Task: estimate the DFT-LDA result for C4H5N2O3P (space group P2_1/c, monoclinic) (at 4 gigapascals).
Answer: theoretical energy band gap 2.17 eV

Q: What does DFT (PBEsol) give for Pd5SnPb (space group P4/mmm, tetragonal)?
A: The volume per atom is 17.5 A^3/atom.

Q: What does DFT (PBEsol) give for HgCd3Se3Te (space group P3m1, trigonal)?
A: The volume per atom is 29.7 A^3/atom.

Q: What does DFT (PBEsol) give for CsTaN2O8 (space group C2/m, monoclinic)?
A: The median of the optical transition energies is 7.369 eV.

Q: What does SevenNet-0 (machine-learned potential) give for HfSnPtSe6 (space group P3m1, trigonal) (remark: doubtful: it includes the strain energy of another functional's geometry)?
A: The heat of formation is -0.69 eV per atom.

Q: What does DFT-LDA give for Zn8SeTe7 (space group Pmm2)?
A: The electron effective mass m* is 0.09 m0.

Q: What does hybrid DFT (HSE06) give for Li2MgBeN2 (space group R3m, rhombohedral)?
A: The electron effective mass m* is 0.37 m0.

Task: estimate the DFT (r2SCAN) result for UFeGa (space group P-62m, hexagonal) (remark: doubtful).
Answer: heat of formation -0.16 eV per atom